Simulation summary

At the r2SCAN level, 3C-SiC (F-43m) with Bi on 3.7% of the Si sites (1.8×10²¹ cm⁻³) (periodic array of neutral dopants, at the undoped r2SCAN lattice, no spin-orbit coupling) (remark: not checked against measurements) shows a Fermi level relative to the conduction band minimum of 0.693 eV.
At the r2SCAN level, In2O3 (Ia-3) doped with tin to 4.8×10²⁰ cm⁻³ (1.56% of the indium sites) (r2SCAN cell dimensions of the dopant-free crystal, periodic neutral dopants on 6-coordinate sites with O ligands, local point group -3, spin-orbit effects excluded) (remark: not checked against measurements; another form is close in energy, and other methods may prefer it) shows a Fermi energy above the conduction band edge for jellium doping of the pure host to the same electron density of 0.846 eV.